First-principles data

Crystal & Case & Method & Remark & Result \\
\hline
Ge (Fd-3m) doped with 0.781 at.% substitutional Sb (3.4×10²⁰ cm⁻³) & neutral dopants arranged periodically, fixed undoped r2SCAN cell, without spin-orbit interaction, E$_c$ evaluated at L & TASK on r2SCAN geometries & the same calculation in HSE06 missed its lab check; the sampled k-points may miss some valleys & shift of the absorption edge to higher energy in the dopant-free host with the same number of extra electrons in jellium 0.370 eV; electron optical effective mass (undoped host, same electron concentration, jellium background) 0.149 m₀; unscreened ω$_p$ of the jellium-compensated pristine host at equal electron concentration 1.78 eV \\
InAs (F-43m) with 6.25% of the As atoms replaced by Ge (1.1×10²¹ cm⁻³) & periodically repeated neutral impurity, at the pure host's r2SCAN+rVV10 lattice constants, SOC not included & TASK on r2SCAN geometries & the same calculation in HSE06 missed its lab check & absorption-edge blueshift 0.485 eV; free-hole optical mass m$_{opt}$ 0.466 m₀; Drude plasma frequency 1.81 eV \\
SnO2 (P42/mnm) with Nb on 2.08% of the Sn sites (5.7×10²⁰ cm⁻³) & periodic array of neutral dopants, at the undoped r2SCAN lattice, no spin-orbit coupling & r²SCAN & the same calculation in HSE06 missed its lab check; dopant states pin the Fermi level, so the carrier count is an estimate & Burstein–Moss shift ΔE$_{BM}$ (undoped host, rigid bands, same electron concentration) 0.956 eV; optical mass m$_{opt}$ of the unperturbed host bands filled to the same electron concentration 0.335 m₀; unscreened intraband plasma energy ħω_p of the dopant-free host with the Fermi level rigidly shifted to the same electron density 1.44 eV \\
indium-doped P6₃mc ZnO with 1.39% substitution on the zinc sublattice (5.9×10²⁰ dopant atoms/cm³) & regularly spaced neutral dopants, constrained to the pristine r2SCAN cell, no SO coupling & TASK on r2SCAN geometries & the same calculation in HSE06 missed its lab check & Burstein–Moss shift ΔE$_{BM}$ (undoped host, rigid bands, same electron concentration) 0.882 eV; optical mass m$_{opt}$ of the unperturbed host bands filled to the same electron concentration 0.398 m₀; unscreened intraband plasma energy ħω_p of the dopant-free host with the Fermi level rigidly shifted to the same electron density 1.43 eV \\
F-43m GaAs containing 8.1×10²⁰ cm⁻³ of Zn_Ga defects (3.7% of Ga sites) & regularly spaced neutral dopants, constrained to the pristine r2SCAN cell, no SO coupling & TASK on r2SCAN geometries & the same calculation in HSE06 missed its lab check & increase in the optical gap ΔE$_g$,opt (undoped host, rigid bands, equal hole density) 0.465 eV; conductivity effective mass of the undoped host with the same number of holes in the rigid-band model 0.404 m₀; ħω_p (unscreened, undoped host in the RBA, equal hole density) 1.67 eV \\
GaAs (F-43m) with Sn on 1.56% of the Ga sites (3.4×10²⁰ cm⁻³) & periodic array of neutral dopants, at the undoped r2SCAN lattice, no spin-orbit coupling & r²SCAN & the same calculation in HSE06 missed its lab check & Burstein–Moss shift ΔE$_{BM}$ (undoped host, rigid bands, same electron concentration) 0.667 eV; optical mass m$_{opt}$ of the unperturbed host bands filled to the same electron concentration 0.176 m₀; unscreened intraband plasma energy ħω_p of the dopant-free host with the Fermi level rigidly shifted to the same electron density 1.64 eV \\
F-43m GaAs containing 3.4×10²⁰ cm⁻³ of Si_Ga defects (1.56% of Ga sites) & regularly spaced neutral dopants, constrained to the pristine r2SCAN cell, no SO coupling & TASK on r2SCAN geometries & the same calculation in HSE06 missed its lab check; the sampled k-points may miss some valleys & shift of the absorption edge to higher energy in the dopant-free host with the same number of extra electrons in jellium 0.584 eV; electron optical effective mass (undoped host, same electron concentration, jellium background) 0.188 m₀; unscreened ω$_p$ of the jellium-compensated pristine host at equal electron concentration 1.59 eV \\
GaAs (F-43m) with Be on 6.25% of the Ga sites (1.4×10²¹ cm⁻³) & periodic array of neutral dopants, at the undoped r2SCAN lattice, no spin-orbit coupling & TASK on r2SCAN geometries & the same calculation in HSE06 missed its lab check & increase in the optical gap ΔE$_g$,opt (undoped host, rigid bands, equal hole density) 0.637 eV; conductivity effective mass of the undoped host with the same number of holes in the rigid-band model 0.425 m₀; ħω_p (unscreened, undoped host in the RBA, equal hole density) 2.11 eV \\
ZnO (P63mc) with Lu on 6.25% of the Zn sites (2.6×10²¹ cm⁻³) & periodic array of neutral dopants, at the undoped r2SCAN lattice, no spin-orbit coupling & TASK on r2SCAN geometries & the same calculation in HSE06 missed its lab check & Burstein–Moss shift ΔE$_{BM}$ (undoped host, rigid bands, same electron concentration) 1.948 eV; optical mass m$_{opt}$ of the unperturbed host bands filled to the same electron concentration 0.559 m₀; unscreened intraband plasma energy ħω_p of the dopant-free host with the Fermi level rigidly shifted to the same electron density 2.55 eV \\
P42/mnm SnO$_2$ containing 8.6×10²⁰ Nb atoms/cm³ in place of 3.12% of the Sn atoms & regularly spaced neutral dopants, constrained to the pristine r2SCAN cell, no SO coupling & LAK on r2SCAN geometries & the same calculation in HSE06 missed its lab check; dopant states pin the Fermi level, so the carrier count is an estimate & Burstein–Moss shift ΔE$_{BM}$ (undoped host, rigid bands, same electron concentration) 0.624 eV; optical mass m$_{opt}$ of the unperturbed host bands filled to the same electron concentration 0.307 m₀; unscreened intraband plasma energy ħω_p of the dopant-free host with the Fermi level rigidly shifted to the same electron density 1.08 eV \\
beta-Ga$_2$O$_3$ (C2/m) containing 1.6×10²¹ tungsten atoms per cubic centimeter in place of 4.17% of its gallium atoms & neutral dopant in a periodic supercell, site coordinated by 6 O, undoped r2SCAN lattice parameters, C$_s$ site symmetry, without SOC & r²SCAN & the same calculation in HSE06 missed its lab check; dopant states pin the Fermi level, so the carrier count is an estimate & Burstein–Moss shift ΔE$_{BM}$ (undoped host, rigid bands, same electron concentration) 0.422 eV; optical mass m$_{opt}$ of the unperturbed host bands filled to the same electron concentration 0.321 m₀; unscreened intraband plasma energy ħω_p of the dopant-free host with the Fermi level rigidly shifted to the same electron density 0.905 eV \\
InP (F-43m) with 6.25% of the P atoms replaced by Si (1.2×10²¹ cm⁻³) & periodically repeated neutral impurity, at the pure host's r2SCAN+rVV10 lattice constants, SOC not included & HSE06 on r2SCAN geometries & this method missed its lab check & increase in the optical gap ΔE$_g$,opt (undoped host, rigid bands, equal hole density) 0.536 eV; conductivity effective mass of the undoped host with the same number of holes in the rigid-band model 0.522 m₀; ħω_p (unscreened, undoped host in the RBA, equal hole density) 1.80 eV \\
InAs (F-43m) with S on 6.25% of the As sites (1.1×10²¹ cm⁻³) & periodic array of neutral dopants, at the undoped r2SCAN+rVV10 lattice, no spin-orbit coupling & TASK on r2SCAN geometries & the same calculation in HSE06 missed its lab check & Burstein–Moss shift ΔE$_{BM}$ (undoped host, rigid bands, same electron concentration) 1.528 eV; optical mass m$_{opt}$ of the unperturbed host bands filled to the same electron concentration 0.272 m₀; unscreened intraband plasma energy ħω_p of the dopant-free host with the Fermi level rigidly shifted to the same electron density 2.37 eV \\
F-43m InAs containing 6.6×10²⁰ cm⁻³ of Si_In defects (3.7% of In sites) & periodically repeated neutral impurity, at the pure host's r2SCAN+rVV10 lattice constants, SOC not included & r²SCAN & the same calculation in HSE06 missed its lab check; the sampled k-points may miss some valleys & shift of the absorption edge to higher energy in the dopant-free host with the same number of extra electrons in jellium 1.438 eV; electron optical effective mass (undoped host, same electron concentration, jellium background) 0.238 m₀; unscreened ω$_p$ of the jellium-compensated pristine host at equal electron concentration 1.95 eV \\
F-43m InAs containing 6.6×10²⁰ cm⁻³ of C_As defects (3.7% of As sites) & periodically repeated neutral impurity, at the pure host's r2SCAN+rVV10 lattice constants, SOC not included & r²SCAN & the same calculation in HSE06 missed its lab check & increase in the optical gap ΔE$_g$,opt (undoped host, rigid bands, equal hole density) 0.431 eV; conductivity effective mass of the undoped host with the same number of holes in the rigid-band model 0.478 m₀; ħω_p (unscreened, undoped host in the RBA, equal hole density) 1.38 eV \\
ZnO (P63mc) with H on 6.25% of the O sites (2.6×10²¹ cm⁻³) & periodic array of neutral dopants, at the undoped r2SCAN lattice, site symmetry 3m, no spin-orbit coupling & TASK on r2SCAN geometries & the same calculation in HSE06 missed its lab check; another form is close in energy, and other methods may prefer it & Burstein–Moss shift ΔE$_{BM}$ (undoped host, rigid bands, same electron concentration) 1.948 eV; optical mass m$_{opt}$ of the unperturbed host bands filled to the same electron concentration 0.559 m₀; unscreened intraband plasma energy ħω_p of the dopant-free host with the Fermi level rigidly shifted to the same electron density 2.55 eV \\
Ge (Fd-3m) with Bi on 0.781% of the Ge sites (3.4×10²⁰ cm⁻³) & periodic array of neutral dopants, at the undoped r2SCAN lattice, no spin-orbit coupling, conduction band edge taken at L & LAK on r2SCAN geometries & the same calculation in HSE06 missed its lab check & Burstein–Moss shift ΔE$_{BM}$ (undoped host, rigid bands, same electron concentration) 0.260 eV; optical mass m$_{opt}$ of the unperturbed host bands filled to the same electron concentration 0.158 m₀; unscreened intraband plasma energy ħω_p of the dopant-free host with the Fermi level rigidly shifted to the same electron density 1.72 eV \\
F-43m InAs containing 5.6×10²⁰ cm⁻³ of Si_As defects (3.12% of As sites) & periodically repeated neutral impurity, at the pure host's r2SCAN+rVV10 lattice constants, SOC not included & LAK on r2SCAN geometries & the same calculation in HSE06 missed its lab check & increase in the optical gap ΔE$_g$,opt (undoped host, rigid bands, equal hole density) 0.353 eV; conductivity effective mass of the undoped host with the same number of holes in the rigid-band model 0.490 m₀; ħω_p (unscreened, undoped host in the RBA, equal hole density) 1.25 eV \\
F-43m InAs containing 5.6×10²⁰ cm⁻³ of Sn_In defects (3.12% of In sites) & periodically repeated neutral impurity, at the pure host's r2SCAN+rVV10 lattice constants, SOC not included & TASK on r2SCAN geometries & the same calculation in HSE06 missed its lab check; the sampled k-points may miss some valleys & shift of the absorption edge to higher energy in the dopant-free host with the same number of extra electrons in jellium 1.363 eV; electron optical effective mass (undoped host, same electron concentration, jellium background) 0.261 m₀; unscreened ω$_p$ of the jellium-compensated pristine host at equal electron concentration 1.71 eV \\
In$_2$O$_3$:Zr (Ia-3, 6.25% of In sites, [Zr] = 1.9×10²¹ cm⁻³) & periodic neutral impurity centers of point group 2, first coordination shell of 6 O, pristine r2SCAN lattice vectors, non-SOC calculation & r²SCAN & the same calculation in HSE06 missed its lab check; another form is close in energy, and other methods may prefer it & Burstein–Moss shift ΔE$_{BM}$ (undoped host, rigid bands, same electron concentration) 1.716 eV; optical mass m$_{opt}$ of the unperturbed host bands filled to the same electron concentration 0.463 m₀; unscreened intraband plasma energy ħω_p of the dopant-free host with the Fermi level rigidly shifted to the same electron density 2.38 eV \\
InP (F-43m) with 6.25% of the P atoms replaced by Ge (1.2×10²¹ cm⁻³) & periodically repeated neutral impurity, at the pure host's r2SCAN+rVV10 lattice constants, SOC not included & TASK on r2SCAN geometries & the same calculation in HSE06 missed its lab check & increase in the optical gap ΔE$_g$,opt (undoped host, rigid bands, equal hole density) 0.502 eV; conductivity effective mass of the undoped host with the same number of holes in the rigid-band model 0.520 m₀; ħω_p (unscreened, undoped host in the RBA, equal hole density) 1.80 eV \\
F-43m GaAs containing 3.4×10²⁰ cm⁻³ of Cd_Ga defects (1.56% of Ga sites) & regularly spaced neutral dopants, constrained to the pristine r2SCAN cell, no SO coupling & r²SCAN & the same calculation in HSE06 missed its lab check & increase in the optical gap ΔE$_g$,opt (undoped host, rigid bands, equal hole density) 0.284 eV; conductivity effective mass of the undoped host with the same number of holes in the rigid-band model 0.396 m₀; ħω_p (unscreened, undoped host in the RBA, equal hole density) 1.09 eV \\
Tl-doped Ge (Fd-3m, 3.12 at.% substitutional Tl, 1.4×10²¹ cm⁻³) & neutral dopants arranged periodically, fixed undoped r2SCAN cell, without spin-orbit interaction, E$_c$ evaluated at L & HSE06 on r2SCAN geometries & this method missed its lab check & absorption-edge blueshift 0.672 eV; free-hole optical mass m$_{opt}$ 0.312 m₀; Drude plasma frequency 2.46 eV \\
InGaZnO4 (R3m) with Ti on 6.25% of the In sites (7.7×10²⁰ cm⁻³) & crystal with Ga and Zn in separate layers, periodic array of neutral dopants, at the undoped r2SCAN lattice, no spin-orbit coupling & LAK on r2SCAN geometries & the same calculation in HSE06 missed its lab check; dopant states pin the Fermi level, so the carrier count is an estimate & Burstein–Moss shift ΔE$_{BM}$ (undoped host, rigid bands, same electron concentration) 0.907 eV; optical mass m$_{opt}$ of the unperturbed host bands filled to the same electron concentration 0.381 m₀; unscreened intraband plasma energy ħω_p of the dopant-free host with the Fermi level rigidly shifted to the same electron density 1.55 eV \\
F-43m InP containing 3.1×10²⁰ cm⁻³ of Mg_In defects (1.56% of In sites) & periodically repeated neutral impurity, at the pure host's r2SCAN+rVV10 lattice constants, SOC not included & r²SCAN & the same calculation in HSE06 missed its lab check & increase in the optical gap ΔE$_g$,opt (undoped host, rigid bands, equal hole density) 0.214 eV; conductivity effective mass of the undoped host with the same number of holes in the rigid-band model 0.496 m₀; ħω_p (unscreened, undoped host in the RBA, equal hole density) 0.923 eV \\
heavily doped InGaZnO$_4$ (R3m) in which 1.4×10²¹ zirconium atoms per cm³ replace 11.1% of the gallium atoms & Ga and Zn on separate crystal planes, periodically arranged neutral dopants, cell fixed to the undoped r2SCAN one, spin-orbit interaction omitted & r²SCAN & the same calculation in HSE06 missed its lab check & Burstein–Moss shift ΔE$_{BM}$ (undoped host, rigid bands, same electron concentration) 1.350 eV; optical mass m$_{opt}$ of the unperturbed host bands filled to the same electron concentration 0.467 m₀; unscreened intraband plasma energy ħω_p of the dopant-free host with the Fermi level rigidly shifted to the same electron density 2.01 eV \\
chlorine-doped β-Ga$_2$O$_3$ (C2/m) at a doping level of 9.5×10²⁰ cm⁻³ (1.67% of the oxygen sites) & periodic array of neutral dopants, site beside 3 Ga (1 of them tetrahedral), at the undoped r2SCAN lattice, no spin-orbit coupling & TASK on r2SCAN geometries & the same calculation in HSE06 missed its lab check & Burstein–Moss shift ΔE$_{BM}$ (undoped host, rigid bands, same electron concentration) 0.982 eV; optical mass m$_{opt}$ of the unperturbed host bands filled to the same electron concentration 0.438 m₀; unscreened intraband plasma energy ħω_p of the dopant-free host with the Fermi level rigidly shifted to the same electron density 1.73 eV \\
GaN (hexagonal, P63mc) with 6.25% Zn occupancy on the Ga site (2.7×10²¹ cm⁻³) & regularly spaced neutral dopants, constrained to the pristine r2SCAN cell, no SO coupling & LAK on r2SCAN geometries & the same calculation in HSE06 missed its lab check & increase in the optical gap ΔE$_g$,opt (undoped host, rigid bands, equal hole density) 0.480 eV; conductivity effective mass of the undoped host with the same number of holes in the rigid-band model 1.45 m₀; ħω_p (unscreened, undoped host in the RBA, equal hole density) 1.61 eV \\
InAs (F-43m) with 6.25% of the As atoms replaced by Si (1.1×10²¹ cm⁻³) & periodically repeated neutral impurity, at the pure host's r2SCAN+rVV10 lattice constants, SOC not included & r²SCAN & the same calculation in HSE06 missed its lab check & absorption-edge blueshift 0.565 eV; free-hole optical mass m$_{opt}$ 0.484 m₀; Drude plasma frequency 1.78 eV \\
F-43m InP containing 7.3×10²⁰ cm⁻³ of C_P defects (3.7% of P sites) & periodically repeated neutral impurity, at the pure host's r2SCAN+rVV10 lattice constants, SOC not included & LAK on r2SCAN geometries & the same calculation in HSE06 missed its lab check & increase in the optical gap ΔE$_g$,opt (undoped host, rigid bands, equal hole density) 0.347 eV; conductivity effective mass of the undoped host with the same number of holes in the rigid-band model 0.555 m₀; ħω_p (unscreened, undoped host in the RBA, equal hole density) 1.34 eV \\
R3m phase of InGaZnO$_4$ with zirconium impurities occupying 6.25% of the indium lattice sites (7.7×10²⁰ per cm³) & Ga and Zn on separate crystal planes, periodically arranged neutral dopants, cell fixed to the undoped r2SCAN one, spin-orbit interaction omitted & TASK on r2SCAN geometries & the same calculation in HSE06 missed its lab check & Burstein–Moss shift ΔE$_{BM}$ (undoped host, rigid bands, same electron concentration) 0.922 eV; optical mass m$_{opt}$ of the unperturbed host bands filled to the same electron concentration 0.402 m₀; unscreened intraband plasma energy ħω_p of the dopant-free host with the Fermi level rigidly shifted to the same electron density 1.62 eV \\
F-43m InP containing 3.1×10²⁰ cm⁻³ of Be_In defects (1.56% of In sites) & periodically repeated neutral impurity, at the pure host's r2SCAN+rVV10 lattice constants, SOC not included & LAK on r2SCAN geometries & the same calculation in HSE06 missed its lab check & absorption-edge blueshift 0.201 eV; free-hole optical mass m$_{opt}$ 0.548 m₀; Drude plasma frequency 0.879 eV \\